| compound | space group | functional | transport spin polarization [%] | minimum plasma energy ħω_p over all directions [eV] | highest Drude plasma frequency along any direction [eV] | ρ<sub>0λ</sub> [10⁻¹⁶ Ω m²] | resistivity times electron mean free path along the axis where the product is smallest [10⁻¹⁶ Ω m²] | resistivity times electron mean free path along the axis where the product is largest [10⁻¹⁶ Ω m²] |
|---|---|---|---|---|---|---|---|---|
| FeH (iron hydride) | F-43m, cubic | r2SCAN | 58 | 5.46 | 5.46 | 8.6 | 8.6 | 8.6 |
| Mn<sub>3</sub>SbN | P-4m2, tetragonal | r2SCAN | 0.0 | 1.57 | 2.40 | 46.3 | 39.5 | 70.7 |